Computed values

| Formula | Space group | Theory | Remark | Result |
|---|---|---|---|---|
| TiNb2Cr | P4/mmm, no. 123 | MACE-MPA-0 (machine-learned potential) | doubtful: the cell is unstable against strain in DFT | shear modulus (Hill average) 17.15 GPa; Young's modulus (Hill average) 49.59 GPa; elastic constant C11 258.1 GPa; elastic constant C12 109.2 GPa; elastic constant C13 106.5 GPa; elastic constant C33 210.6 GPa |
| LaCo2Ga2B | P4/mmm, no. 123 | DFT-PBEsol | - | elastic constant C13 77.14 GPa; elastic constant C33 196.6 GPa; elastic constant C44 90.82 GPa; largest spin moment on one atom 0.647 μB; Poisson's ratio (Hill average) 0.247; longitudinal speed of sound in a polycrystal 5.568 km/s |